Simulation summary

crystal & experiment & method & energy of formation from the elements within the RPA [eV per atom] \\
\hline
β-nickel hydride & formation enthalpy = -4.4 kJ/mol, or -0.0228 eV/atom & the RPA on formation and cohesion (on PBEsol's orbitals) & 0.07 \\